| compound | case | theory | remark | result |
|---|---|---|---|---|
| a-Si₃N₄ slab terminated by NH₂ (4.3 nm⁻²) and NH (4.3 nm⁻²) | reaction [CHO2]* + HfCl4 → Cl* + [CHO2]HfCl3 at a full inhibitor layer of HCOOH (bound by HCOOH + NH2* → CHO2* + NH3; 4.3 per nm²), in-plane cell area 1.16 nm², pressure of the gas 10 Pa | transition-state theory on HSE06-D3(BJ)//r²SCAN+rVV10 | not checked against measurements; its edge-sharing tetrahedra may be unusually reactive; one patch of a glass that a learned potential made; the slab has a lower form; with estimated vibrations | log10 of the site-normalized net reaction rate in s⁻¹ at 150 °C, with competing channels neglected -12.3; log10 of the site-normalized net reaction rate in s⁻¹ at 250 °C, with competing channels neglected -7.7; log10 of the site-normalized net reaction rate in s⁻¹ at 350 °C, with competing channels neglected -4.7 |
| methyl-terminated amorphous SiO₂ with residual OH (2.8 Si-CH₃ and 1.4 OH per nm²), a model of SiOCH | reaction O-H* + Ru(EtCp)2 → O-Ru(EtCp)* + EtCpH (Ru(EtCp)2 = bis(ethylcyclopentadienyl)ruthenium) at a full inhibitor layer of pivalic acid (bound by tBuCOOH + OH* → C5H9O2* + H2O; 0.7 per nm²), in-plane cell area 1.45 nm², pressure of the gas 10 Pa | transition-state theory on optB88-vdW//r²SCAN+rVV10 | not checked against measurements; one patch of a glass that a learned potential made; the slab may have a lower form; with estimated vibrations | log10 of the site-normalized net reaction rate in s⁻¹ at 150 °C, with competing channels neglected -18.9; log10 of the site-normalized net reaction rate in s⁻¹ at 250 °C, with competing channels neglected -14.5; log10 of the site-normalized net reaction rate in s⁻¹ at 350 °C, with competing channels neglected -11.9 |
| clean (0001) facet of Ru | reaction Hf(OtBu)4 → C16H35HfO4* + H* (by C-H scission; Hf(OtBu)4 = tetrakis(tert-butoxo)hafnium) at a full inhibitor layer of butylphosphonic acid (bound by BuPO3H2 → PC4H10O3* + ½ H2; 5.7 per nm²), less one molecule per cell,, in-plane cell area 1.57 nm², pressure of the gas 10 Pa | transition-state theory on r²SCAN+rVV10 | not checked against measurements; from a constrained structure, not a true saddle; the final products' energy is unknown; the reference layer relaxed to a lower form; with estimated vibrations | log10 of the site-normalized net reaction rate in s⁻¹ at 150 °C, with competing channels neglected -39.6; log10 of the site-normalized net reaction rate in s⁻¹ at 250 °C, with competing channels neglected -33.1; log10 of the site-normalized net reaction rate in s⁻¹ at 350 °C, with competing channels neglected -28.7 |
| clean (110) facet of Mo | reaction Ta(NMe2)5 → Ta(NMe2)4* + NMe2* (Ta(NMe2)5 = pentakis(dimethylamido)tantalum), in-plane cell area 1.12 nm², pressure of the gas 10 Pa | transition-state theory on optB88-vdW//r²SCAN+rVV10 | r2SCAN+rVV10 missed its lab check on sticking probabilities; the adsorbed molecule has a nearly broken bond; the saddle covers only part of the step; with estimated vibrations | log10 of the site-normalized net reaction rate in s⁻¹ at 150 °C, with competing channels neglected 2.7; log10 of the site-normalized net reaction rate in s⁻¹ at 250 °C, with competing channels neglected 4.0; log10 of the site-normalized net reaction rate in s⁻¹ at 350 °C, with competing channels neglected 4.0; log10 of the site-normalized net reaction rate in s⁻¹ at 450 °C, with competing channels neglected 2.9 |